Calculated properties

formula & space group & system & functional & V/N [A^3/atom] \\
\hline
Ca3Sn2O7 & Cmcm, #63 & - & MACE-MPA-0 (machine-learned potential) & 13.6 \\
NaAgS & Pnma & at 4 GPa & SevenNet-0 (machine-learned potential) & 18.2 \\
Zn3Al5 & P2/m & - & PBEsol & 15.6 \\
SrFeNC2 & P4/mmm, #123 & - & PBE & 12.7 \\